Simulation summary

the reaction CH3CH2I* → CH3CHI* + H* on Ru(0001) precovered with 3.1 Me-amd per nm², 1.59 nm² cell, Me-amd: N,N'-dimethylacetamidinate by RPBE//rev-vdW-DF2 (remark: the barrier may be too high, as the path starts above the reactants' lowest state; the clean surface's cell may differ in width; the clean surface's value is doubtful; further bonds break past the saddle) => ETS(covered) − ETS(clean), both relative to the gas phase 3.56 eV